Simulation summary

monoclinic hafnia, tin–nitrogen complex (Sn_Hf–N_O), charge 0, spin 1/2, on the O site with 3 Hf at a mean 2.08 Å, about C1 symmetry, nucleus: Hf with 6 O at 2.03 to 2.23 Å and 1 N at 2.16 Å, 2.16 Å from the atom with the most spin by DD-PBE0 on HSE06 geometries (remark: this charge is never the stable one; the isotropic part lacks core polarization) → Hf-177 isotropic HFCC -23.6 MHz, ¹⁷⁷Hf anisotropic hyperfine parameter b (A∥ = a + 2b) -0.94 MHz